DFT results

gas-phase dissociative electron attachment e⁻ + Cr(acac) → Cr⁻ + acac, acac: acetylacetonato | PBE0-D3(BJ)//ωB97X-D3(BJ) (remark: not checked against measurements) | minimum energy thermochemically required for the reaction at 0 K 2.99 eV
amorphous phase of In-Ga-Zn-O with 1:2:1 cation stoichiometry, O atom (bonded to 1 Ga and 2 Zn; 1.53 Å from the defect) at interstitial H (charge -1; as a hydroxyl; nearest metals Zn at 2.4 Å, Ga at 2.5 Å, Zn at 2.6 Å, Ga at 2.7 Å and Zn at 2.7 Å) | r2SCAN (remark: not checked against measurements; a learned potential made the glass; it may ionize in a larger cell; metals trap two of the electrons, and in HSE06 such forms are almost never as stable as charge +1; without the cell's charged background, about 0.2 eV higher per unit of positive charge; with the core hole its sign may differ) | initial-state contribution to the O 1s binding energy shift from the average over O atoms in the defect-free film 0.00 eV | ΔEB(O 1s, initial state) with respect to the same site in the defect-free cell 0.24 eV